First-principles data

At the RPBE//r²SCAN+rVV10 level, the reaction Zr* + 4 F* + Hdmae(g) → ZrF3(dmae)(g) + HF(g) (dmae = 2-dimethylaminoethoxide) at the added Zr atom (originally bonded to 6 F) on β-ZrF4(100) with one additional formula unit of ZrF4 (1.54 nm² supercell) (remark: r2SCAN+rVV10 missed its lab check on which materials etch) shows a net reaction energy per atom removed of -0.02 eV.
According to rev-vdW-DF2//r²SCAN+rVV10, the reaction Al* + 3 F* + 3 Htfac(g) → Al vacancy + Al(tfac)3(g) + 3 HF(g) (tfac = trifluoroacetylacetonate) at a top Al atom (originally bonded to 5 F) on 5-fold site of α-AlF3(01-12) (1.92 nm² supercell) (remark: r2SCAN+rVV10 missed its lab check on which materials etch) has a net reaction energy per atom removed of 3.73 eV.
At the r²SCAN+rVV10 level, the reaction Pd* + 2 Cl* + PEt3(g) → Pd vacancy + PdCl2(PEt3)(g) at a top Pd atom (originally bonded to 4 Cl) on (110)-oriented α-PdCl2 (1.55 nm² supercell) (remark: not checked against measurements) shows a net reaction energy per atom removed of 1.80 eV.
At the r²SCAN+rVV10 level, the reaction In* + 3 F* + PEt3(g) → In vacancy + InF3(PEt3)(g) at a top In atom (originally bonded to 3 O and 3 F) on fluorinated (111)-oriented slab of bixbyite In2O3 with 3.4 × 10¹⁴ fluorine atoms per cm² (1.78 nm² supercell) (remark: not checked against measurements) shows a net reaction energy per atom removed of 4.70 eV.
At the ωB97M-V//r²SCAN+rVV10 level, the reaction Cd* + 2 F* + SiI4(g) → Cd vacancy + CdFI(g) + SiFI3(g) at a top Cd atom (originally bonded to 7 F) on CdF2(111) (1.50 nm² supercell) (remark: r2SCAN+rVV10 missed its lab check on which materials etch) shows a net reaction energy per atom removed of 2.83 eV.
At the r²SCAN+rVV10 level, the reaction Zr* + 4 F* + 2 H(Me2amd)(g) → Zr vacancy + ZrF2(Me2amd)2(g) + 2 HF(g) (Me2amd = N,N'-dimethylacetamidinate) at a top Zr atom (originally bonded to 6 F) on (-111) crystal plane of beta-phase ZrF4, as a surface (1.80 nm² supercell) (remark: this method missed its lab check on which materials etch) shows a net reaction energy per atom removed of 3.57 eV.
According to r²SCAN+rVV10, the reaction Ga* + 3 F* + Si(CH3)3(OCH3)(g) → Ga vacancy + GaF2(OCH3)(g) + SiF(CH3)3(g) at a top Ga atom (originally bonded to 6 F) on six-coordinated surface site of GaF3(01-12) (2.01 nm² supercell) (remark: this method missed its lab check on which materials etch) has a net reaction energy per atom removed of 4.32 eV.
At the r²SCAN+rVV10 level, the etch reaction SnF4(s) + NMe3(g) → SnF4(NMe3)(g) of bulk SnF4 (I4/mmm) shows a net reaction energy per atom removed of 0.48 eV.